{"compound": "SnAg₂Pd₃", "space_group": "P2/m, #10", "method": "r2SCAN meta-GGA", "electronic density of states near the Fermi level (within about 0.4 eV) [states/eV per atom]": 0.313}
{"compound": "(100) RuSrPF surface", "space_group": "P4/nmm, #129", "system": "6.0 Å film", "method": "HSE06 hybrid DFT", "WF [eV]": 3.51}
{"compound": "LaAcRb₂S₄", "space_group": "P2/m, #10", "system": "point defect P(S) (next to 2 Ac, 1 La and 3 Rb), 1 in 16", "method": "r2SCAN meta-GGA", "remark": "doubtful", "highest spin moment of any atom [μB]": 0.639}
{"compound": "Sc4RhPd2Au", "space_group": "R-3m", "system": "(10-10) surface, 5.3 Å film", "method": "r2SCAN meta-GGA", "γ_surf [J/m^2]": 1.43}
{"compound": "(110) Nb₈Ge surface", "space_group": "Fmmm, #69", "system": "8.3 Å film", "method": "r2SCAN meta-GGA", "avg. NN distance r_NN [Å]": 2.660, "geometric slab thickness excluding atomic radii [Å]": 7.125, "separation of the closest pair of atoms [Å]": 2.557}
{"compound": "(100) Sr₂Sb surface", "space_group": "I4/mmm, #139", "system": "4.9 Å film", "method": "HSE06 hybrid DFT", "ionization potential (IP) [eV]": 2.42}
{"compound": "InNi₆Sb", "space_group": "P4/mmm, #123", "system": "point defect Sb(Ni)× (next to 8 Ni and 4 Sb), 32-atom cell, from the pure elements", "method": "HSE06 hybrid DFT", "remark": "doubtful: it includes the strain energy of another functional's geometry", "defect formation energy [eV]": 2.00}
{"compound": "FeMoCr₂Ta₂", "space_group": "C2/m, #12", "method": "MS1", "remark": "doubtful: it includes the strain energy of another functional's geometry", "formation energy referenced to the R-3m phases of Ta₂Cr₃Fe and Ta₂Mo₃Fe [meV atom⁻¹]": 16.27}
{"compound": "VCoGe", "space_group": "Pnma", "system": "(100) surface, 8.9 Å film", "method": "DFT (PBEsol)", "electronic density of states near the Fermi level (within about 0.2 eV) [states/eV per atom]": 0.648}
{"compound": "Fr2WOCl5", "space_group": "I4mm", "system": "(100) surface, 14.3 Å film", "method": "r²SCAN+rVV10", "WF [eV]": 4.50}
{"compound": "(101) L10 CuAu surface", "system": "15.5 Å film", "method": "WC", "WF [eV]": 5.16}
{"compound": "NiRuScSi₂", "space_group": "I-4m2, #119", "system": "point defect V(Ru)×, 25-atom cell", "method": "OFR2", "electronic density of states near the Fermi level (within about 0.4 eV) [states/eV per atom]": 0.476}
{"compound": "Ti₃Sc", "space_group": "Cmcm, #63", "method": "TM", "electronic density of states near the Fermi level (within about 0.2 eV) [states/eV per atom]": 0.895}
{"compound": "(10-10) Ga₂Au₂MgSr surface", "space_group": "P-3m1, #164", "system": "3.9 Å film", "method": "HSE06 hybrid DFT", "remark": "doubtful", "electronic density of states near the Fermi level (within about 0.2 eV) [states/eV per atom]": 0.488}
{"compound": "MnRb₂Cl₅Br", "space_group": "I4mm, #107", "method": "r2SCAN meta-GGA", "remark": "doubtful", "calculated largest gap near E_F [eV]": 0.941, "calculated HOMO-LUMO energy gap ΔE_HL [eV]": 0.941}
{"compound": "(100) Sr₃AsSb surface", "space_group": "Pmmn, #59", "system": "4.7 Å film", "method": "r2SCAN meta-GGA", "γ_surf [J/m^2]": 0.68}